At the r²SCAN level, interstitial H atom in the vicinity of the a-HfO₂/a-In₂O₃ interface (amorphous HfO₂ layer, 3.4 Å away from interface 1, bonded to 1 oxygen when the charge is +1 and to 2 hafnium when it is -1) (remark: one site in one model; a metastable level in HSE06; not converged with the cell's size; its depth differs with its charge; the same calculation in HSE06 missed its lab check) shows a 0/-1 CTL referenced to the VBM of amorphous In₂O₃ of 0.74 eV.